Computed values

orthorhombic La2CoC (No. 71) was studied in r2SCAN+rVV10, where its magnetic moment per atom equals 0.00 μ_B/atom.
Within r2SCAN, rhombohedral Sr2CaRh3O8 (No. 160) is found to have a mean Sr Bader volume of 17.7 Å3, a mean Ca Bader volume of 14.6 Å3, a mean Rh Bader volume of 12.8 Å3 and a mean O Bader volume of 13.4 Å3.
tetragonal Ba2Au4Zn3Bi (No. 115) was studied in r2SCAN, where its N_5d(EF) of Ba in states/(eV·Ba atom) equals 0.62, its N_5d(EF) of Au in states/(eV·Au atom) equals 0.077, its N_3d(EF) of Zn in states/(eV·Zn atom) equals 0.005, its N_6s(EF) of Bi in states/(eV·Bi atom) equals 0.044 and its N_6p(EF) of Bi in states/(eV·Bi atom) equals 0.69.
orthorhombic Sr2GaSnBi (No. 59) was studied in r2SCAN+rVV10, where its N_4d(EF) of Sr in states/(eV·Sr atom) equals 0.15, its N_4s(EF) of Ga in states/(eV·Ga atom) equals 0.006, its N_4p(EF) of Ga in states/(eV·Ga atom) equals 0.29, its N_5s(EF) of Sn in states/(eV·Sn atom) equals 0.009, its N_5p(EF) of Sn in states/(eV·Sn atom) equals 0.098 and its N_6s(EF) of Bi in states/(eV·Bi atom) equals 0.001.